DFT results

* SiC in P6_3mc, No. 186, P dopant on the Si sublattice at the C core of the 90° Shockley partial on the basal plane, 4H polytype, Burgers vector 1/3⟨1-100⟩, line along ⟨11-20⟩, glide plane (0001), core structure: glide set, with the double-period reconstruction, one defect per 12.3 Å of line: r2SCAN meta-GGA P nearest-neighbour distance at the dislocation core (q = +1) 1.77 Å, net atomic charge of P at the dislocation core from Löwdin population analysis, charge state +1 1.32 e, lowest-energy site to core center distance (q = +1) 3.2 Å, Voronoi excess volume, before segregation, of its most favourable core site at charge +1 -5.8 %